First-principles data

| Formula | Symmetry | Case | Theory | Remark | E_m (H_i, lowest-barrier path, HSE06) [eV] |
|---|---|---|---|---|---|
| strontium tetraborate (SrB4O7) | Pmn21 | - | a search for hops corrected in HSE06 (with a learned potential, which alone relaxed some or all structures) | - | 1.196 |
| holmium tin oxide pyrochlore | - | ion: H, by: interstitial, directions: 1 | a search for hops corrected in HSE06 (with a learned potential, which alone relaxed some or all structures) | - | 0.568 |
| pyrochlore lutetium stannate | - | - | HSE06 (on a learned potential's structures, which DFT didn't relax again where its forces were small, with any size correction from that potential's own relaxations, and in HSE06's lattice) | - | 0.551 |
| wolframite-type MnMoO4 | P2/c | ion: H, by: interstitial, directions: 1 | a search for hops corrected in HSE06 (with a learned potential, which alone relaxed some or all structures) | here with no correction for the supercell's size | 0.892 |
| wolframite indium orthotantalate | - | ion: H, by: interstitial, directions: 1 | a search for hops corrected in HSE06 (with a learned potential, which alone relaxed some or all structures) | - | 0.84 |
| strontium zirconium oxide (SrZrO3) | Cmcm | - | a search for hops corrected in HSE06 (with a learned potential, which alone relaxed some or all structures) | - | 0.456 |
| Ba2TaO5 | Pnma | - | a search for hops corrected in HSE06 (with a learned potential, which alone relaxed some or all structures) | - | 0.429 |
| wolframite-type magnesium tungsten oxide | P2/c | - | a search for hops corrected in HSE06 (with a learned potential, which alone relaxed some or all structures) | - | 1.021 |
| Al2WO6 | P-31m | - | a search for hops corrected in HSE06 (with a learned potential, which alone relaxed some or all structures) | - | 1.454 |
| Hf2MoO6 | P-1 | - | a search for hops corrected in HSE06 (with a learned potential, which alone relaxed some or all structures) | - | 0.947 |
| TiSnO4 | Cmmm | - | HSE06 (on a learned potential's structures, which DFT didn't relax again where its forces were small, with any size correction from that potential's own relaxations, and in HSE06's lattice) | - | 0.819 |